Simulation summary

We ran r2SCAN+U on triclinic MoNi₂O₆ [P1̄] and found that its volume per atom is 14.4 Å³/atom.